Q: What does MACE-MPA-0 (machine-learned potential) give for CsAuS2O8 [P-1]?
A: The G_H is 8.32 GPa, the modulus of elasticity (Hill average) is 21.16 GPa, the polycrystalline Poisson's ratio ν (Hill average) is 0.271, the longitudinal sound speed in the polycrystalline material is 2.540 km s⁻¹, the v_t (polycrystal) is 1.424 km s⁻¹ and the Debye characteristic temperature from elastic data is 181.4 K.

Q: What does MACE-MPA-0 (machine-learned potential) give for Co6PtNi [No. 25]?
A: The G_H is 93.02 GPa, the modulus of elasticity (Hill average) is 242.9 GPa, the polycrystalline Poisson's ratio ν (Hill average) is 0.305, the longitudinal sound speed in the polycrystalline material is 5.538 km s⁻¹, the v_t (polycrystal) is 2.931 km s⁻¹ and the Debye characteristic temperature from elastic data is 430.3 K.

Task: estimate the Stillinger-Weber (force field) result for Hg5S2Te3 [No. 119].
Answer: G_H 16.31 GPa, modulus of elasticity (Hill average) 44.12 GPa, elastic stiffness constant C11 70.20 GPa, elastic stiffness constant C12 34.86 GPa, elastic stiffness constant C13 42.62 GPa and elastic stiffness constant C33 67.34 GPa

Q: What does MACE-MPA-0 (machine-learned potential) give for Co3Al2Se6 [No. 146]?
A: The G_H is 17.85 GPa, the modulus of elasticity (Hill average) is 47.44 GPa, the elastic stiffness constant C11 is 71.66 GPa, the elastic stiffness constant C12 is 35.69 GPa, the elastic stiffness constant C13 is 27.34 GPa and the elastic stiffness constant C33 is 93.41 GPa.

Q: What does PET-OMat-S (machine-learned potential) give for Mo2NiCuAl6 [No. 38]?
A: The G_H is 47.24 GPa, the modulus of elasticity (Hill average) is 126.4 GPa, the polycrystalline Poisson's ratio ν (Hill average) is 0.338, the longitudinal sound speed in the polycrystalline material is 5.913 km s⁻¹, the v_t (polycrystal) is 2.927 km s⁻¹ and the Debye characteristic temperature from elastic data is 402.7 K.

Task: estimate the MACE-MPA-0 (machine-learned potential) result for NbWMn2 [No. 225].
Answer: G_H 86.74 GPa, modulus of elasticity (Hill average) 234.5 GPa, elastic stiffness constant C11 404.1 GPa, elastic stiffness constant C12 192.9 GPa, elastic stiffness constant C44 76.03 GPa and polycrystalline Poisson's ratio ν (Hill average) 0.352

Task: estimate the SevenNet-0 (machine-learned potential) result for ZrTi4N5 [No. 139].
Answer: G_H 132.4 GPa, modulus of elasticity (Hill average) 344.8 GPa, elastic stiffness constant C11 474.4 GPa, elastic stiffness constant C12 301.4 GPa, elastic stiffness constant C13 123.5 GPa and elastic stiffness constant C33 573.8 GPa

Task: estimate the r2SCAN result for rubidium hexafluorobromate (RbBrF6) [No. 166].
Answer: G_H 7.37 GPa, modulus of elasticity (Hill average) 19.38 GPa, elastic stiffness constant C11 31.76 GPa, elastic stiffness constant C12 12.22 GPa and elastic stiffness constant C13 8.98 GPa